DFT results

Within revTPSS, rhombohedral potassium bismuth hafnium oxide (KBiHf2O6) (R3) is found to have a strong optical absorption onset E_onset at 10 μm⁻¹ of 4.075 eV, a spectral reflectance at 589 nm of 15.86 %, a real part of the complex refractive index at 589 nm of 2.324, an imaginary refractive index (589 nm) of 0.000, a real part of the complex refractive index at 193 nm of 2.367 and an imaginary refractive index (193 nm) of 1.745.
Within PBEsol, orthorhombic YGa intermetallic (Cmcm) (uniaxial [100] strain of +2%) is found to have a DOS within ~0.2 eV of E_F of 0.825 states/eV per atom, an average Fermi velocity of 3.065 10⁵ m/s, an E(ε) − E(0) of 2.140 meV per atom and a uniaxial normal stress (compression negative) of 1.575 GPa.